First-principles data

LiGdPo2 (space group R-3m) by r2SCAN+rVV10 shifted to the HSE06 gap → calculated offset of the absorption onset above the band gap 0.50 eV, absorption threshold for vertical transitions at α = 10 μm⁻¹ 2.38 eV, 589 nm absorption coefficient due to k-conserving transitions 5.8 per μm, ideal PCE at 0.5 μm absorber thickness (direct transitions only) 19.5 %
MnTiS4 (space group C2/m) by r2SCAN+rVV10 shifted to the HSE06 gap → calculated offset of the absorption onset above the band gap 0.72 eV, absorption threshold for vertical transitions at α = 10 μm⁻¹ 1.23 eV, 589 nm absorption coefficient due to k-conserving transitions 28 per μm, ideal PCE at 0.5 μm absorber thickness (direct transitions only) 3.6 %
Li2Mn3CrO8 (space group C2/m) by r2SCAN+U shifted to the HSE06 gap → calculated offset of the absorption onset above the band gap 0.60 eV, absorption threshold for vertical transitions at α = 10 μm⁻¹ 4.22 eV, 589 nm absorption coefficient due to k-conserving transitions 0.00 per μm, ideal PCE at 0.5 μm absorber thickness (direct transitions only) 7.5 %
Rb3Ce2ScTe6 (space group C2/m) by r2SCAN+rVV10 shifted to the HSE06 gap → calculated offset of the absorption onset above the band gap 0.58 eV, absorption threshold for vertical transitions at α = 10 μm⁻¹ 3.85 eV, 589 nm absorption coefficient due to k-conserving transitions 0.00 per μm, ideal PCE at 0.5 μm absorber thickness (direct transitions only) 3.8 %
Rb2K2ZnSb2 (space group R-3m) by r2SCAN+rVV10 shifted to the HSE06 gap → calculated offset of the absorption onset above the band gap 0.65 eV, absorption threshold for vertical transitions at α = 10 μm⁻¹ 2.47 eV, 589 nm absorption coefficient due to k-conserving transitions 1.2 per μm, ideal PCE at 0.5 μm absorber thickness (direct transitions only) 15.5 %
Zr2FePtSb2 (space group I-42d) by r2SCAN shifted to the HSE06 gap → calculated offset of the absorption onset above the band gap 0.53 eV, absorption threshold for vertical transitions at α = 10 μm⁻¹ 2.19 eV, 589 nm absorption coefficient due to k-conserving transitions 1.8 per μm, ideal PCE at 0.5 μm absorber thickness (direct transitions only) 15.5 %
Yb4Mg3H14 (space group P-62m) by r2SCAN shifted to the HSE06 gap + spin-orbit coupling → calculated offset of the absorption onset above the band gap 0.02 eV, absorption threshold for vertical transitions at α = 10 μm⁻¹ 2.07 eV, 589 nm absorption coefficient due to k-conserving transitions 13 per μm, ideal PCE at 0.5 μm absorber thickness (direct transitions only) 21.5 %
Tl3Pm2HoSe6 (space group C2/m) by r2SCAN+rVV10 shifted to the HSE06 gap (remark: 4f levels left out) → calculated offset of the absorption onset above the band gap 1.02 eV, absorption threshold for vertical transitions at α = 10 μm⁻¹ 3.42 eV, 589 nm absorption coefficient due to k-conserving transitions 0.00 per μm, ideal PCE at 0.5 μm absorber thickness (direct transitions only) 5.2 %
W3MoSe4S4 (space group P-6m2) by r2SCAN shifted to the HSE06 gap + spin-orbit coupling → calculated offset of the absorption onset above the band gap 0.72 eV, absorption threshold for vertical transitions at α = 10 μm⁻¹ 2.23 eV, 589 nm absorption coefficient due to k-conserving transitions 6.8 per μm, ideal PCE at 0.5 μm absorber thickness (direct transitions only) 15.2 %
FrTlTe2 (space group I4/mcm) by r2SCAN shifted to the HSE06 gap + spin-orbit coupling → calculated offset of the absorption onset above the band gap 1.03 eV, absorption threshold for vertical transitions at α = 10 μm⁻¹ 1.88 eV, 589 nm absorption coefficient due to k-conserving transitions 21 per μm, ideal PCE at 0.5 μm absorber thickness (direct transitions only) 7.6 %
Zr2OS3 (space group C2/m) by r2SCAN shifted to the HSE06 gap → calculated offset of the absorption onset above the band gap 0.24 eV, absorption threshold for vertical transitions at α = 10 μm⁻¹ 2.58 eV, 589 nm absorption coefficient due to k-conserving transitions 0.00 per μm, ideal PCE at 0.5 μm absorber thickness (direct transitions only) 16.4 %
C22H4F8O2 (space group P-1) by r2SCAN+rVV10 shifted to the HSE06 gap → calculated offset of the absorption onset above the band gap 0.20 eV, absorption threshold for vertical transitions at α = 10 μm⁻¹ 2.75 eV, 589 nm absorption coefficient due to k-conserving transitions 0.00 per μm, ideal PCE at 0.5 μm absorber thickness (direct transitions only) 7.6 %
LaGaSe2 (space group Cm) by r2SCAN+rVV10 shifted to the HSE06 gap → calculated offset of the absorption onset above the band gap 0.60 eV, absorption threshold for vertical transitions at α = 10 μm⁻¹ 1.96 eV, 589 nm absorption coefficient due to k-conserving transitions 15 per μm, ideal PCE at 0.5 μm absorber thickness (direct transitions only) 16.2 %
ScAm2TaO6 (space group P21/c) by r2SCAN shifted to the HSE06 gap → calculated offset of the absorption onset above the band gap 0.10 eV, absorption threshold for vertical transitions at α = 10 μm⁻¹ 1.59 eV, 589 nm absorption coefficient due to k-conserving transitions 32 per μm, ideal PCE at 0.5 μm absorber thickness (direct transitions only) 30.3 %
HfS2 (space group P63/mmc) by r2SCAN+rVV10 shifted to the HSE06 gap → calculated offset of the absorption onset above the band gap 0.74 eV, absorption threshold for vertical transitions at α = 10 μm⁻¹ 2.96 eV, 589 nm absorption coefficient due to k-conserving transitions 0.00 per μm, ideal PCE at 0.5 μm absorber thickness (direct transitions only) 6.8 %
CsAgMoCl6 (space group P312) by r2SCAN+U+rVV10 shifted to the HSE06 gap → calculated offset of the absorption onset above the band gap 0.13 eV, absorption threshold for vertical transitions at α = 10 μm⁻¹ 1.55 eV, 589 nm absorption coefficient due to k-conserving transitions 0.36 per μm, ideal PCE at 0.5 μm absorber thickness (direct transitions only) 21.4 %
germanium monophosphide (GeP) (space group Cmc21) by r2SCAN+rVV10 shifted to the HSE06 gap → calculated offset of the absorption onset above the band gap 0.66 eV, absorption threshold for vertical transitions at α = 10 μm⁻¹ 2.66 eV, 589 nm absorption coefficient due to k-conserving transitions 1.2 per μm, ideal PCE at 0.5 μm absorber thickness (direct transitions only) 14.3 %
BaYCuSeS2 (space group Cmcm) by r2SCAN shifted to the HSE06 gap → calculated offset of the absorption onset above the band gap 0.68 eV, absorption threshold for vertical transitions at α = 10 μm⁻¹ 3.88 eV, 589 nm absorption coefficient due to k-conserving transitions 0.00 per μm, ideal PCE at 0.5 μm absorber thickness (direct transitions only) 7.5 %
BaAg2SiSe4 (space group I222) by r2SCAN+rVV10 shifted to the HSE06 gap → calculated offset of the absorption onset above the band gap 1.36 eV, absorption threshold for vertical transitions at α = 10 μm⁻¹ 3.18 eV, 589 nm absorption coefficient due to k-conserving transitions 0.27 per μm, ideal PCE at 0.5 μm absorber thickness (direct transitions only) 7.9 %
InTi2Br8 (space group C2/m) by r2SCAN+U+rVV10 shifted to the HSE06 gap → calculated offset of the absorption onset above the band gap 0.01 eV, absorption threshold for vertical transitions at α = 10 μm⁻¹ 1.16 eV, ideal PCE at 0.5 μm absorber thickness (direct transitions only) 29.5 %
NiGeIrO6 (space group P-31c) by r2SCAN+U shifted to the HSE06 gap → calculated offset of the absorption onset above the band gap 0.08 eV, absorption threshold for vertical transitions at α = 10 μm⁻¹ 1.68 eV, 589 nm absorption coefficient due to k-conserving transitions 45 per μm, ideal PCE at 0.5 μm absorber thickness (direct transitions only) 29.8 %
InIrS (space group Pmn21) by r2SCAN shifted to the HSE06 gap → calculated offset of the absorption onset above the band gap 0.33 eV, absorption threshold for vertical transitions at α = 10 μm⁻¹ 1.67 eV, 589 nm absorption coefficient due to k-conserving transitions 30 per μm, ideal PCE at 0.5 μm absorber thickness (direct transitions only) 21.3 %
Ba4InReO8 (space group Cmmm) by r2SCAN shifted to the HSE06 gap → calculated offset of the absorption onset above the band gap 0.14 eV, absorption threshold for vertical transitions at α = 10 μm⁻¹ 2.92 eV, 589 nm absorption coefficient due to k-conserving transitions 0.00 per μm, ideal PCE at 0.5 μm absorber thickness (direct transitions only) 8.3 %
Ra3PbSe4 (space group Cmmm) by r2SCAN shifted to the HSE06 gap + spin-orbit coupling → calculated offset of the absorption onset above the band gap 0.12 eV, absorption threshold for vertical transitions at α = 10 μm⁻¹ 2.76 eV, 589 nm absorption coefficient due to k-conserving transitions 0.00 per μm, ideal PCE at 0.5 μm absorber thickness (direct transitions only) 13.3 %
AgCrHfS4 (space group P2/m) by r2SCAN shifted to the HSE06 gap → calculated offset of the absorption onset above the band gap 0.10 eV, absorption threshold for vertical transitions at α = 10 μm⁻¹ 2.27 eV, 589 nm absorption coefficient due to k-conserving transitions 6.0 per μm, ideal PCE at 0.5 μm absorber thickness (direct transitions only) 26.0 %
Tl2LaBiSe4 (space group P2/m) by r2SCAN shifted to the HSE06 gap + spin-orbit coupling → calculated offset of the absorption onset above the band gap 0.70 eV, absorption threshold for vertical transitions at α = 10 μm⁻¹ 1.70 eV, 589 nm absorption coefficient due to k-conserving transitions 26 per μm, ideal PCE at 0.5 μm absorber thickness (direct transitions only) 4.4 %
Cs2VI2Cl4 (space group Immm) by r2SCAN+U+rVV10 shifted to the HSE06 gap → calculated offset of the absorption onset above the band gap 0.21 eV, absorption threshold for vertical transitions at α = 10 μm⁻¹ 1.81 eV, 589 nm absorption coefficient due to k-conserving transitions 13 per μm, ideal PCE at 0.5 μm absorber thickness (direct transitions only) 26.7 %
C12H6O4S4 (space group P21/c) by r2SCAN+rVV10 shifted to the HSE06 gap → calculated offset of the absorption onset above the band gap 0.22 eV, absorption threshold for vertical transitions at α = 10 μm⁻¹ 2.06 eV, ideal PCE at 0.5 μm absorber thickness (direct transitions only) 17.2 %
BaInP (space group P3m1) by r2SCAN+rVV10 shifted to the HSE06 gap → calculated offset of the absorption onset above the band gap 0.10 eV, absorption threshold for vertical transitions at α = 10 μm⁻¹ 1.52 eV, 589 nm absorption coefficient due to k-conserving transitions 37 per μm, ideal PCE at 0.5 μm absorber thickness (direct transitions only) 22.5 %
MgMnSnO4 (space group Imma) by r2SCAN+U shifted to the HSE06 gap → calculated offset of the absorption onset above the band gap 1.80 eV, absorption threshold for vertical transitions at α = 10 μm⁻¹ 5.12 eV, 589 nm absorption coefficient due to k-conserving transitions 0.18 per μm, ideal PCE at 0.5 μm absorber thickness (direct transitions only) 5.9 %
V2Te9 (space group C2/c) by r2SCAN+rVV10 shifted to the HSE06 gap → calculated offset of the absorption onset above the band gap 0.16 eV, absorption threshold for vertical transitions at α = 10 μm⁻¹ 1.25 eV, 589 nm absorption coefficient due to k-conserving transitions 35 per μm, ideal PCE at 0.5 μm absorber thickness (direct transitions only) 24.3 %
PbSbS2Cl (space group P21/m) by r2SCAN+rVV10 shifted to the HSE06 gap → calculated offset of the absorption onset above the band gap 0.18 eV, absorption threshold for vertical transitions at α = 10 μm⁻¹ 2.25 eV, 589 nm absorption coefficient due to k-conserving transitions 0.00 per μm, ideal PCE at 0.5 μm absorber thickness (direct transitions only) 17.2 %